Calculated properties

According to r2SCAN meta-GGA, Ag3(SeO4)Cl in P-43m has a high-frequency dielectric constant ε_∞ of 4.07, a lowest optical phonon frequency at Γ of 35 cm^-1, a maximum phonon frequency ω_max at Γ (with NAC) of 844 cm^-1 and a mean infrared-active phonon frequency of 71 cm^-1.
At the r2SCAN meta-GGA level, CaMg2N2 in P-3m1 shows a high-frequency dielectric constant ε_∞ of 5.16, a lowest optical phonon frequency at Γ of 188 cm^-1, a maximum phonon frequency ω_max at Γ (with NAC) of 657 cm^-1, a lowest polar phonon frequency of 188 cm^-1 and a static birefringence of 0.97.
At the HSE06 hybrid DFT level, cubic thallium hexafluorosilicate shows a high-frequency dielectric constant ε_∞ of 2.34, a lowest optical phonon frequency at Γ of 40 cm^-1 and a maximum phonon frequency ω_max at Γ (with NAC) of 772 cm^-1.
According to r2SCAN meta-GGA, Ca1 O3 Pb2 in #71 has a high-frequency dielectric constant ε_∞ of 7.94, a minimum optical vibrational frequency of -234 cm^-1 and a maximum phonon frequency ω_max at Γ (with NAC) of 436 cm^-1.